DFT results

Q: What does RPBE//r2SCAN+rVV10 give for the reaction GeCl2(g) → GeCl2* (addition to dangling bonds; the Ge atom bridges the two sites) at two bonded surface atoms (bare Ge and bare Ge) on Si(110) surface with all other surface sites capped by H (slab model with a 1.25 nm² lateral cell) (remark: not checked against measurements; one of the step's bonds has already formed)?
A: The precursor-state adsorption energy before reaction (negative = bound) is -0.18 eV.

Q: What does RPBE//r2SCAN+rVV10 give for the reaction BH3(g) → BH2* + H* (dissociative adsorption) at the two atoms of one dimer (bare Si and bare Si) on adsorbate-free Si(001)-(2×1) strained biaxially by −1.5% in the surface plane (slab model with a 2.29 nm² lateral cell) (remark: not checked against measurements)?
A: The precursor-state adsorption energy before reaction (negative = bound) is -1.60 eV and the reaction energy relative to the separated reactants is -1.56 eV.